First-principles data

crystal  system  functional  calculated VBM–CBM gap [eV]
Ru3PtGeSi3  (110)-oriented film, about 11 Å thick, with Ga for the outermost Si  HISS  0.00
V2Mo  (110)-oriented film, about 11 Å thick, with Nb for the outermost V  HSE12s  0.00